Calculated properties

DFT-r2SCAN predicts that orthorhombic AlRaH₅ (Pna2₁, No. 33) has a 3p-projected electron count per Al site in the occupied bands of 2.1, an occupied Al 3p band center relative to the valence band maximum of -3.26 eV, a 1s-projected electron count per H site in the occupied bands of 1.4 and an occupied H 1s band center relative to the valence band maximum of -2.72 eV. DFT-r2SCAN predicts that monoclinic Ga₃Au₂Ba (C2/m, No. 12) has a 5p-projected electron count per Ba site in the occupied bands of 5.9, a centre of gravity of the occupied Ba 5p states with respect to the Fermi energy of -13.70 eV, a 5d-projected electron count per Au site in the occupied bands of 9.6, a centre of gravity of the occupied Au 5d states with respect to the Fermi energy of -5.09 eV, a 4s-projected electron count per Ga site in the occupied bands of 1.4 and a centre of gravity of the occupied Ga 4s states with respect to the Fermi energy of -6.01 eV. DFT-r2SCAN predicts that cubic CrAsSe (P2₁3, No. 198) has a 3d-projected electron count per Cr site in the occupied bands of 4.8, an occupied Cr 3d band center relative to the valence band maximum of -1.70 eV, a 4s-projected electron count per As site in the occupied bands of 1.7, an occupied As 4s band center relative to the valence band maximum of -10.09 eV, a 4p-projected electron count per As site in the occupied bands of 3.6 and an occupied As 4p band center relative to the valence band maximum of -2.33 eV. DFT-r2SCAN predicts that Mn2FeN2 (I4/mmm) has a 3d-projected electron count per Mn site in the occupied bands of 5.3, a centre of gravity of the occupied Mn 3d states with respect to the Fermi energy of -3.72 eV, a 3d-projected electron count per Fe site in the occupied bands of 6.5, a centre of gravity of the occupied Fe 3d states with respect to the Fermi energy of -3.24 eV, a 2p-projected electron count per N site in the occupied bands of 4.4 and a centre of gravity of the occupied N 2p states with respect to the Fermi energy of -5.63 eV. DFT-r2SCAN gives cubic SnAuPdMg (F4̄3m, No. 216) a 4d-projected electron count per Pd site in the occupied bands of 9.6, a centre of gravity of the occupied Pd 4d states with respect to the Fermi energy of -3.17 eV, a 5d-projected electron count per Au site in the occupied bands of 9.7, a centre of gravity of the occupied Au 5d states with respect to the Fermi energy of -5.47 eV, a 5s-projected electron count per Sn site in the occupied bands of 1.6 and a centre of gravity of the occupied Sn 5s states with respect to the Fermi energy of -8.02 eV. DFT-r2SCAN predicts that orthorhombic AlZnIr₂Ca₂ (Ibam, No. 72) has a 5d-projected electron count per Ir site in the occupied bands of 8.7, a centre of gravity of the occupied Ir 5d states with respect to the Fermi energy of -2.14 eV, a 3d-projected electron count per Zn site in the occupied bands of 10, a centre of gravity of the occupied Zn 3d states with respect to the Fermi energy of -7.06 eV, a 3p-projected electron count per Al site in the occupied bands of 2.2 and a centre of gravity of the occupied Al 3p states with respect to the Fermi energy of -4.00 eV. DFT-r2SCAN predicts that tetragonal In₃TiSc₄ (I4/mmm, No. 139) has a 5p-projected electron count per In site in the occupied bands of 2.6 and a centre of gravity of the occupied In 5p states with respect to the Fermi energy of -2.30 eV. DFT-r2SCAN gives RbNaCeF6 (P-31c) a 2p-projected electron count per F site in the occupied bands of 5.5 and an occupied F 2p band center relative to the valence band maximum of -0.81 eV. DFT-r2SCAN gives CoZn2 (Cmcm) a 3d-projected electron count per Co site in the occupied bands of 8.0, a centre of gravity of the occupied Co 3d states with respect to the Fermi energy of -2.17 eV, a 3d-projected electron count per Zn site in the occupied bands of 10 and a centre of gravity of the occupied Zn 3d states with respect to the Fermi energy of -7.79 eV. r2SCAN+U gives monoclinic Co₂Na₇O₆ (Cc, No. 9) a 3d-projected electron count per Co site in the occupied bands of 7.0, an occupied Co 3d band center relative to the valence band maximum of -4.24 eV, a 2p-projected electron count per O site in the occupied bands of 5.3 and an occupied O 2p band center relative to the valence band maximum of -2.72 eV. DFT-r2SCAN gives YAg2GaS4 (P1) a 3p-projected electron count per S site in the occupied bands of 4.8 and an occupied S 3p band center relative to the valence band maximum of -2.92 eV. DFT-r2SCAN predicts that Ti6CoGe2 (P-62m) has a 4p-projected electron count per Ge site in the occupied bands of 3.2 and a centre of gravity of the occupied Ge 4p states with respect to the Fermi energy of -3.04 eV.